DFT-HSE06 gives the (1 0 1) surface plane of NbV4Mn5 in P4/mmm, no. 123 (8.5 Å film) (remark: doubtful: it includes the strain energy of another functional's geometry) a surface energy of 3.78 J/m². DFT-PBEsol gives the (11-20) surface plane of RaCd2As2 in P-3m1, no. 164 (6.8 Å film) a surface energy of 0.58 J/m². WC gives the (1 1 0) surface plane of Pt3AuZn4 in P4/mmm, no. 123 (10.1 Å film) (remark: doubtful: it includes the strain energy of another functional's geometry) a surface energy of 2.02 J/m². HSEsol gives the (110) surface of Pt2Ni3 in I4/mmm (7.6 Å film) (remark: doubtful: it includes the strain energy of another functional's geometry) a surface energy of 1.98 J/m². r2SCAN+D3(BJ)-ATM+SOC predicts that the (1 0 0) surface plane of Sc2ZrAl5 in I4/mmm, no. 139 (6.1 Å film) (remark: doubtful: it includes the strain energy of another functional's geometry) has a surface energy of 1.63 J/m². DFT-PBEsol predicts that the (001) surface of LiLaSn2 in Cmcm (11.3 Å film) has a surface energy of 0.75 J/m². DFT-PBEsol predicts that the (1 1 0) surface plane of Sc2NiIn2Sn4 in Cmmm, no. 65 (12.4 Å film) has a surface energy of 1.02 J/m². MACE-MPA-0 (machine-learned potential) gives the (11-20) surface plane of TiNbMo2N4 in P-6m2, no. 187 (5.7 Å film) a surface energy of 1.89 J/m². MACE-MPA-0 (machine-learned potential) gives the (0001) surface plane of Mo2Cr in P-3m1, no. 164 (10.6 Å film) a surface energy of 3.08 J/m². DFT-r2SCAN predicts that the (1 0 1) surface plane of AgTlI2 in I4/mcm, no. 140 (11.1 Å film) has a surface energy of 0.13 J/m². DFT-HSE06 predicts that the (110) surface of Cd2HgSSe2 in Cmc21 (12.8 Å film) has a surface energy of 0.22 J/m². MACE-MPA-0 (machine-learned potential) gives the (1 0 0) surface plane of Sc4Ru3Fe in I4/mmm, no. 139 (4.5 Å film) a surface energy of 1.51 J/m². DFT-PBEsol predicts that the (10-10) surface plane of GdAgSi in P-62m, no. 189 (18.1 Å film) has a surface energy of 1.57 J/m². DFT-PBEsol predicts that the (0 0 1) surface plane of Ca2CdSb2 in Pnma, no. 62 (8.7 Å film) has a surface energy of 0.61 J/m². DFT-HSE06 gives the (11-20) surface plane of LiSrP in P63/mmc, no. 194 (10.9 Å film) a surface energy of 0.94 J/m². DFT-PBEsol gives the (1 0 0) surface plane of Ti2WCu4Al in P21/m, no. 11 (11.6 Å film) a surface energy of 2.33 J/m². TM predicts that the (1 0 0) surface plane of YWN3 in Ama2, no. 40 (7.5 Å film) (remark: doubtful: it includes the strain energy of another functional's geometry) has a surface energy of 1.46 J/m². DFT-r2SCAN gives the (1 1 0) surface plane of HfRuFeGa in F-43m, no. 216 (8.6 Å film) a surface energy of 1.79 J/m². HISS gives the (0 1 0) surface plane of B5P2AsSb2 in Imm2, no. 44 (6.8 Å film) (remark: doubtful: it includes the strain energy of another functional's geometry) a surface energy of 1.54 J/m². DFT-r2SCAN gives the (11-20) surface plane of Pt2NiAg in R-3m, no. 166 (5.5 Å film) a surface energy of 1.87 J/m². r2SCAN+rVV10 predicts that the (110) surface of Zr5AgIn4 in P4/mmm (8.8 Å film) has a surface energy of 1.62 J/m². DFT (LDA) predicts that the (1 1 0) surface plane of TiTaWAl in P4mm, no. 99 (11.5 Å film) (remark: doubtful: it includes the strain energy of another functional's geometry) has a surface energy of 2.56 J/m². DFT-r2SCAN gives the (0 1 0) surface plane of Nb3As2P in Imm2, no. 44 (5.1 Å film) a surface energy of 2.66 J/m². DFT-PBEsol gives the (11-20) surface plane of AgMnSe2 in R3m, no. 160 (3.7 Å film) (remark: not the ground state) a surface energy of 0.30 J/m². DFT-HSE06 gives the (11-20) surface of Ta3TiC2Sn2 in P3m1 (8.0 Å film) (remark: doubtful: it includes the strain energy of another functional's geometry) a surface energy of 2.13 J/m². DFT-PBEsol predicts that the (1 1 0) surface plane of Nb2Rh2InSb in I-42d, no. 122 (8.7 Å film) has a surface energy of 2.06 J/m². optB88-vdW predicts that the (1 0 0) surface plane of SrMg2Rh2 in P4/mbm, no. 127 (3.9 Å film) (remark: doubtful: it includes the strain energy of another functional's geometry) has a surface energy of 1.43 J/m². HISS gives the (1 1 0) surface plane of YPd2Ga in Pnma, no. 62 (7.6 Å film) (remark: doubtful: it includes the strain energy of another functional's geometry) a surface energy of 1.32 J/m². DFT-r2SCAN predicts that the (11-20) surface plane of Hf2S in P63/mmc, no. 194 (6.7 Å film) has a surface energy of 1.96 J/m². PET-OMat-S (machine-learned potential) gives the (10-10) surface of Sc4RhCu2Ga in R-3m (4.0 Å film) a surface energy of 1.36 J/m². PET-OMAD-S (machine-learned potential) gives the (1 1 0) surface plane of Sc2ZnGa in Fm-3m, no. 225 (4.7 Å film) a surface energy of 1.38 J/m². DFT-PBEsol predicts that the (001) surface of FeTi2O5 in Cmcm (15.0 Å film) has a surface energy of 1.14 J/m².